Computed values

Formula; System; Method; Remark; Result
amorphous InGaZnO4 (cooled at 270 K/ps); "Ga atom (bonded to 4 O; 2.54 Å from the defect) at interstitial H (charge -1; as a hydroxyl; nearest metals Ga at 2.5 Å, Zn at 2.6 Å, Zn at 2.7 Å, In at 2.7 Å and Zn at 2.8 Å)"; LAK on r²SCAN geometries; "such values missed their lab check; a learned potential made the glass; it may ionize in a larger cell; metals trap two of the electrons, and in HSE06 such forms are almost never as stable as charge +1; includes a lasting rearrangement of the glass"; nuclear quadrupole coupling constant C_Q of ⁷¹Ga 22.0 MHz
amorphous In-Ga oxide (In:Ga = 1:5); "Ga atom (bonded to 5 O; 2.55 Å from the defect) at interstitial H (charge -1; as a hydroxyl; nearest metals Ga at 2.6 Å, Ga at 2.6 Å, Ga at 2.7 Å, Ga at 2.8 Å and Ga at 2.8 Å)"; LAK on r²SCAN geometries; "such values missed their lab check; a learned potential made the glass; metals trap two of the electrons, and in HSE06 such forms are almost never as stable as charge +1; includes a lasting rearrangement of the glass"; nuclear quadrupole coupling constant C_Q of ⁷¹Ga 11.4 MHz
amorphous Ga2O3 (a-Ga2O3); Ga atom (bonded to 5 O at 1.84 to 2.01 Å), quenched structure 4, no defects; LAK on r²SCAN geometries; "such values missed their lab check; a learned potential made the glass"; nuclear quadrupole coupling constant C_Q of ⁷¹Ga -10.8 MHz
amorphous In-Ga-Zn oxide (In:Ga:Zn = 2:2:1); "Ga atom (neighbours O at 1.88, 1.91, 1.97 and 2.00 Å; H at 1.75 Å; nearest metal Zn at 2.71 Å; 1.75 Å from the defect) at interstitial H (charge -1; as H on metal; nearest metals Ga at 1.8 Å, Zn at 1.9 Å, In at 2.0 Å, Ga at 3.3 Å and Zn at 3.7 Å)"; LAK on r²SCAN geometries; "such values missed their lab check; a learned potential made the glass; usually not the lowest form at this charge"; "nuclear quadrupole coupling constant C_Q of ⁷¹Ga 15.8 MHz; electric-field-gradient (EFG) asymmetry η 0.63"
a-InGaO (In:Ga = 1:1); "Ga atom (bonded to 4 O; 2.85 Å from the defect) at interstitial H (charge +1; as a hydroxyl; nearest metals Ga at 2.3 Å, Ga at 2.3 Å, Ga at 2.5 Å, Ga at 2.9 Å and In at 3.2 Å)"; DFT-r2SCAN; "such values missed their lab check; a learned potential made the glass"; "nuclear quadrupole coupling constant C_Q of ⁷¹Ga -15.8 MHz; electric-field-gradient (EFG) asymmetry η 0.40"
amorphous InGaZnO_x (In/Ga/Zn molar ratio 1/2/1); "Ga atom (bonded to 4 O; to 5 O without the defect; 2.16 Å from the defect) at an O vacancy (charge +2; the missing O was bonded to 1 In and 2 Ga; nearest metals In at 1.8 Å, Ga at 1.9 Å, Ga at 2.2 Å, Ga at 3.5 Å and Zn at 3.7 Å)"; HSE06 on r²SCAN geometries; "such values missed their lab check; a learned potential made the glass; includes a lasting rearrangement of the glass"; nuclear quadrupole coupling constant C_Q of ⁷¹Ga -11.3 MHz
amorphous In-Ga-Zn oxide (In:Ga:Zn = 1:3:2); "Ga atom (bonded to 4 O; 2.22 Å from the defect) at interstitial H (charge -1; as H on metal; nearest metals Zn at 1.6 Å, Ga at 2.2 Å, Zn at 2.7 Å, Ga at 2.9 Å and In at 3.0 Å)"; DFT-r2SCAN; "such values missed their lab check; a learned potential made the glass; usually not the lowest form at this charge"; "nuclear quadrupole coupling constant C_Q of ⁷¹Ga -15.2 MHz; electric-field-gradient (EFG) asymmetry η 0.81"